DFT results

According to DFT-r2SCAN, the 24 In atoms in low-density a-InGaZnO4 model with ρ = 5.24 g·cm⁻³ (defect-free, quenched sample 1) (remark: not checked against measurements; a learned potential made the glass) has a σ of the initial-state In 1s CLS over atoms of 0.31 eV, a minimum initial-state ΔBE(In 1s) referenced to the average BE of -0.57 eV and a most positive initial-state In 1s chemical shift from the average binding energy of these indium atoms of 0.59 eV.